Simulation summary

formula & symmetry & system & method & remark & lowest zone-center optical phonon frequency (negative if imaginary) [cm-1] \\
\hline
AlW5 & C2/m & - & HSE12s & - & 128.0 \\
Au2Ge2U & I4/mmm & - & SevenNet-0 (machine-learned potential) & not the ground state & 17.14 \\
Bi5InMg2 & I4/mmm & - & r2SCAN & doubtful: it relaxed to a cell whose proportions differ from the given one's by over 8% & -56.80 \\
C4SiV2Zr & P3m1 & - & MACE-MPA-0 (machine-learned potential) & - & 81.05 \\
F6LiPtRb & P312 & - & r2SCAN & - & 62.03 \\
CoSi3Zr2 & P63/mmc & - & HSE06 & - & 124.5 \\
GeTaW2 & Ama2 & - & SevenNet-0 (machine-learned potential) & - & 52.70 \\
GeHfNi & P4/nmm & - & MACE-MPA-0 (machine-learned potential) & - & 77.88 \\
AlIn2N2P & P3m1 & - & MACE-MPA-0 (machine-learned potential) & - & 52.35 \\
Ge2O6SnTi & Fm-3m & - & PBEsol & - & -262.9 \\
Pb3SSe2 & P-3m1 & +0.75% biaxial strain in the (0001) plane & PET-MAD-S 1.6 (machine-learned potential) & - & 38.79 \\
C4NTa5 & R-3m & - & PET-OMat-S (machine-learned potential) & - & 62.00 \\
Ga6La3Mg5Sc & F222 & - & MACE-MPA-0 (machine-learned potential) & - & 59.03 \\
SrAg2Al2 & P4/nmm & - & HSEsol & - & 60.87 \\
ordered SrSn0.5Ge0.5P2 & I-4 & - & PBEsol & - & 56.65 \\
PtTi8 & I4/mmm & - & SevenNet-0 (machine-learned potential) & doubtful: it relaxed to a cell whose proportions differ from the given one's by over 8% & 55.27 \\
Ag12BiIn3 & Im-3m & - & PET-OMAD-S (machine-learned potential) & - & 52.01 \\
N4Sc3Zr2 & R-3m & - & PET-OMAD-S (machine-learned potential) & - & 86.21 \\
PbCdSnS3 & Imm2 & - & PET-OMat-S (machine-learned potential) & - & -93.06 \\
ordered Ge1.5Si1.5C2 & R3m & - & SevenNet-l3i5 (machine-learned potential) & - & 42.95 \\
CH3SiNO & Pnma & - & r²SCAN+D3(BJ) & - & 53.22 \\
CaGa2Li2Y & P-3m1 & - & PET-OMat-S (machine-learned potential) & - & 91.55 \\
hcp nickel & - & -3% biaxial strain in the (10-10) plane & MEAM (force field) & - & 173.6 \\
Hf2TiMoO8 & C2/m & - & PET-OMat-S (machine-learned potential) & - & -160.0 \\